We ran binary-encounter-Bethe (BEB) theory on Hartree-Fock orbitals with an ωB97M-V threshold on gaseous Cu(acac)(PH3) (name: (acetylacetonato)(phosphine)copper) (remark: not checked against measurements; its ionization threshold is unsure; Hartree-Fock's electronic state may differ from DFT's) and found that its maximum total electron ionization cross section σ$_{max}$ is 20.5 Å² and its electron kinetic energy at the ionisation cross-section peak (E$_{peak}$) is 88 eV. When a silicon atom occupying a hafnium lattice site in ZrHfO$_{4}$ [P$\bar{1}$] (an ordered alloy) is calculated with r2SCAN with HSE06 band edges (remark: a further charge may be stable), the lowest value of q among the stable charge states is -2 e.